DFT results

According to HSE06, H interstitial near the o-Hf0.5Zr0.5O2(100)/a-Al2O3 interface (2.5 Å from interface 2 in a-Al2O3, bonded to 1 O for q = +1 and to 2 Al for q = -1) (remark: one site in one model; shallow levels aren't counted) has a stable charge state (EF at VBM of orthorhombic Hf0.5Zr0.5O2) of 1 e and a preferred charge state with EF at the bottom of the conduction band of orthorhombic Hf0.5Zr0.5O2 of -1 e.
According to HISS, H interstitial near the o-Hf0.5Zr0.5O2(100)/a-SiO2 interface (4.1 Å into the orthorhombic Hf0.5Zr0.5O2 from interface 1, bonded to 1 O at charge +1, bonded to 1 Hf + 1 Zr at charge -1) (remark: one site in one model; shallow levels aren't counted) has a stable charge state (EF at VBM of orthorhombic Hf0.5Zr0.5O2) of 1 e and a preferred charge state with EF at the bottom of the conduction band of orthorhombic Hf0.5Zr0.5O2 of -1 e.